Computed values

At the PET-OMat-S (machine-learned potential) level, hexagonal Co4NiPt [P-6m2] shows an E_f of 0.02 eV/atom. At the SG4 level, Ga4Al2As3Bi3 [P3m1] shows a lowest zone-center optical phonon frequency (negative if imaginary) of 25.01 cm^-1. At the HSE level, cubic Al4LiMg [F-43m] shows an E_f of -0.03 eV/atom. According to HSE, ZrNb2Si2C5 [P3m1] (P3m1 order with 20% unlike pairs) has a calculated bandgap of 0.00 eV. According to HSE, orthorhombic GeNiTa [Imm2] has a calculated bandgap of 0.00 eV. According to GGA-PBEsol, hexagonal AlNiTi [P63/mmc] has a bulk modulus B of 147 GPa. At the SCAN level, monoclinic ordered In0.625Ga0.375Se [Pm] (lattice fixed to that of In5Ga3S8) shows a hole eff. mass (directional harmonic avg.) of 1.200 m₀. According to GGA-PBEsol, rhombohedral Al3As6Ga4N [R3m] has an E_f of -0.25 eV/atom. According to r²SCAN, L12 TiAl3 [Pm-3m] (-3% uniaxial strain along [110]) has a crystal density of 3.524 g/cm^3, a mean nearest-neighbor separation of 2.712 Å, a shortest Al–neighbor distance in the first coordination shell of 2.712 Å, a maximum distance from Al to its first-shell neighbors of 2.808 Å and a mean lateral strain ε_lat of 0.625 %. Experiment gives unstrained TiAl3 (I4/mmm) a density of 3.4 g/cm³. At the DD-r2SCANH level, cubic O7Sc2Ti2 [Fd-3m] (at a pressure of 8 GPa) shows a calculated bandgap of 4.21 eV. According to evGW@r2SCAN, rhombohedral AgBiS2 (silver bismuth sulfide) [R3m] has a calculated direct band gap of 2.586 eV. At the GGA-PBEsol level, BaEuCu2Se2F2 [P4mm] (-2% biaxial strain in the (001) plane) shows a strain along the (001) plane normal of 2.438 %.